Computed values

Compound & Symmetry & Case & Theory & Formation energy [eV] \\
\hline
Si₆C₅Ge & R3 & neutral vacancy on the Si sublattice (site 1 of 4), 24-atom cell, μi = μi(pure element) & PET-OMat-S (machine-learned potential) & 4.45 \\